First-principles data

1. Ti<sub>3</sub>MoAl<sub>2</sub> (P-3m1, #164), +1.5% uniaxial strain along [0001]: r2SCAN+rVV10 computed band-gap energy 0.00 eV
2. CuNCO (Cm, #8): TASK computed band-gap energy 3.06 eV
3. Cu3PtZn (C2/c): HSE06 hybrid DFT computed band-gap energy 0.00 eV
4. Ag2GeSiTe4 (Fmm2): r2SCAN meta-GGA computed band-gap energy 0.17 eV
5. ZrAgZn (P-62m, #189): HSE06 hybrid DFT computed band-gap energy 0.00 eV
6. Ag<sub>9</sub>Li (Pmmm, #47): HSE06 hybrid DFT computed band-gap energy 0.00 eV
7. Cd<sub>2</sub>Al<sub>2</sub>Se<sub>3</sub>Te<sub>2</sub> (P-3m1, #164), -3% biaxial strain in the (0001) plane: r2SCAN0 computed band-gap energy 2.58 eV
8. In<sub>2</sub>Al<sub>2</sub>BP<sub>5</sub> (Cm, #8): B3LYP computed band-gap energy 1.95 eV